r2SCAN+rVV10//rev-vdW-DF2 run on BH3* + F* → BH2* + HF* step on the (0001) surface of Ru (remark: the same calculation in rev-vdW-DF2 missed its lab check) finished: activation barrier with respect to the separately adsorbed reactants = 1.21 eV